First-principles data

Task: estimate the DFT (PBEsol) result for the Σ = 5 (210) symmetric tilt boundary about [001] in fcc copper decorated with substitutional phosphorus (1 P atom per 0.14 nm² of GB, loaded normal to the GB at 0 K, lateral dimensions fixed, 30-site bicrystal, minimum width 3.6 Å, GB spacing 12 Å, strain relative to the clean bicrystal length, tension positive).
Answer: normal stress (at 0% strain) 2.5 GPa, normal stress (at 3% strain) 7.9 GPa, normal stress (at 6% strain) 12.0 GPa, normal stress (at 9% strain) 14.8 GPa, normal stress (at 10.5% strain) 15.9 GPa and normal stress (at 11.25% strain) 16.4 GPa

Task: estimate the RPBE result for the clean Σ9 (221)[1-10] symmetric tilt boundary of fcc Al (tension along z (GB normal) at 0 K, εxx = εyy = 0, 80-site bicrystal, min. width 5.6 Å, inter-GB distance 14 Å, ENCUT = 450 eV, εzz referred to the pure bicrystal length, σzz > 0 for tension).
Answer: normal stress (at 0% strain) 0.4 GPa, normal stress (at 3% strain) 3.0 GPa, normal stress (at 6% strain) 4.8 GPa, normal stress (at 9% strain) 6.2 GPa, normal stress (at 12% strain) 6.6 GPa and normal stress (at 15% strain) 7.2 GPa